| Compound | Symmetry | Theory | ΔHf [eV per atom] |
|---|---|---|---|
| tetragonal Fe₂O₆Sb | No. 113 | r²SCAN | -1.51 |